Calculated properties

Within r2SCAN+rVV10, a (11-20)-oriented surface of I2Si (P6_3/m) is found to have an E_surf of 0.1 J/m2. Within r2SCAN, a neutral Si vacancy in Si3C3H4 (C2221) (Si-rich) is found to have an E_form of 0.0 eV. Within G0W0@r2SCAN, Bi2O12SbSc3 (P2/c) is found to have a theoretical G0W0 band gap of 3.18 eV. Within DD-RSH-CAM, Ac2GaN3 (C2/c) (against: GaN) is found to have a theoretical DD-RSH-CAM band gap of 2.88 eV. Within G0W0 with spin-orbit coupling, (NO2)SbF6 (Cmmm) is found to have a theoretical energy gap of 9.5 eV. Within r2SCAN+rVV10, Ba2MgIr2 (C2/m) (remark: the magnetic order is undecided) is found to have a magnetic moment of 0.0 μB/atom. Within GW (G0W0@r2SCAN), scheelite GeHfO4 is found to have a theoretical energy gap of 6.9 eV. LiO6SnWY (P2_1) was studied in r2SCAN, where its ε_elec from r2SCAN equals 5.21.